## LaZnAs2 (P4/nmm)
SevenNet-l3i5 (machine-learned potential) results
remark: without LO-TO splitting
highest optical phonon frequency at Γ: 188 1/cm

## (010) TiCoSi surface (P2_1/m, #11), thickness t = 7.3 Å
LDA results
WF: 4.72 eV

## FrCdCl3 (Pm-3m), neutral Cd vacancy, 40-atom cell
r2SCAN+D3(BJ) results
remark: doubtful: the moment doesn't fit the electron count, so bands are partly filled on this k-mesh
total magnetic moment per cell: 0.750 Bohr magnetons
maximum site-projected spin moment: 0.044 Bohr magnetons

## Sc8P3S4O (R-3m, #166)
OFR2 results
N(E) within ~0.4 eV of E_F: 0.409 states/eV per atom

## (110) ScAgZn2 surface (Fm-3m, #225), thickness t = 18.0 Å
OFR2 results
WF: 3.90 eV

## La2PdN2 (I4/mmm)
HSE12s results
theoretical VBM–CBM gap: 0.67 eV

## Ge8S3Se3Te2 (Cm, #8), 2D form, 1 ML
HSE06 results
remark: doubtful
ionization potential (IP): 4.90 eV

## Ta4Ga2N (Pbam), (100) surface, 10.8 Å film
HSEsol+SOC results
N(E) within ~0.2 eV of E_F: 0.416 states/eV per atom

## LaPdCuGa (R3m, #160)
PBEsol results
formation enthalpy: -0.56 eV per atom

## (110) ScPt2In surface (P4/mmm, #123), thickness t = 12.1 Å
LDA results
remark: doubtful: it includes the strain energy of another functional's geometry
surface energy σ: 1.26 J m-2

## La3ZnIn2 (P4/mmm)
MS-B86bl results
remark: doubtful: it includes the strain energy of another functional's geometry
formation enthalpy: -0.49 eV per atom

## Ti4GaSn (P-6m2), (11-20) surface, 4.6 Å film
HSE06 results
theoretical VBM–CBM gap: 0.00 eV

## TiMoSi (P-62m), (10-10) surface, 11.9 Å film
PBEsol results
surface energy σ: 2.60 J m-2

## MgLaSn6 (P4/mmm, #123), neutral Mg-on-La antisite defect (MgLa), 32-atom supercell, referenced to the pure elements
HSE06 results
remark: doubtful: it includes the strain energy of another functional's geometry
E_form: 3.03 eV

## ScAgZrS4 (Imma, #74), neutral Ag vacancy (VAg), 28-atom supercell, referenced to the pure elements
optB88-vdW results
remark: doubtful: it includes the strain energy of another functional's geometry
E_form: 1.03 eV

## Cr3Al4 (I4/mmm)
optB86b-vdW results
magnetization M: 0.27 μB per atom

## ordered MoP1.5As0.5 (Cm, #8)
PBEsol results
volume per atom: 14.9 Å³ per atom

## Ti3Ru2Fe (P4/mmm, #123)
r²SCAN results
formation enthalpy: -0.63 eV per atom

## Mo3PtSe3STe4 (Cm)
HSE06 results
remark: doubtful: it includes the strain energy of another functional's geometry
formation enthalpy: -0.47 eV per atom

## Ta2WMoN4 (P3m1, #156), As incorporated on the N sublattice (AsN) (next to 6 Ta), substituted fraction x = 1/16
r²SCAN results
substitution energy: 5.27 eV

## IrCoGa2 (P4/mmm, #123)
OFR2 results
remark: doubtful: it includes the strain energy of another functional's geometry
formation enthalpy: -0.34 eV per atom

## Pb3TiO5 (P21), Li substituting for Pb (site 2 of 3), 1 in 12
DSH results
theoretical largest energy gap near the Fermi level: 2.636 eV
theoretical E_gap (HOMO-LUMO): 1.613 eV
total magnetic moment per cell: 1 Bohr magnetons

## Y3Sc2In2N7 (R3m, #160), neutral Y-on-Sc antisite defect (YSc) (site 2 of 2), 42-atom supercell, referenced to the pure elements
r2SCAN+D3(BJ) results
E_form: 0.29 eV

## Ca4Pt3Ag (R-3m, #166), neutral Ca-on-Pt antisite defect (CaPt) (8-fold site), 32-atom supercell, referenced to the pure elements
N12 results
remark: doubtful: it includes the strain energy of another functional's geometry
E_form: 2.18 eV

## (001) Pt3Sn4 surface (C2/m, #12), thickness t = 16.2 Å
r²SCAN results
WF: 4.53 eV

## (0001) Ag3Sn surface (P6_3/mmc, #194), thickness t = 4.7 Å
LDA results
WF: 4.67 eV

## (100) YIr2P2 surface (P4/nmm, #129), thickness t = 8.2 Å
r²SCAN results
surface energy σ: 1.29 J m-2

## MnAgAl2 (P4/mmm, #123), Cu incorporated on the Mn sublattice (CuMn), substituted fraction x = 1/8
PBEsol+DMFT results
largest local d moment surviving at long times in the paramagnet: 2.698 Bohr magnetons
maximum equal-time d-shell moment: 3.037 Bohr magnetons

## VWO5 (P1, #1)
HSE12 results
maximum site-projected spin moment: 1.034 Bohr magnetons

## Fe2PtCoNi5 (Cm, #8)
PBEsol results
volume per atom: 11.2 Å³ per atom

## (100) SrPtZn surface (P4/nmm, #129), thickness t = 10.8 Å
r²SCAN results
surface energy σ: 0.89 J m-2

## (110) Ga2AlN3 surface (C222_1, #20), thickness t = 12.7 Å
r2SCAN+D3(BJ)-ATM+SOC results
ionization potential (IP): 5.90 eV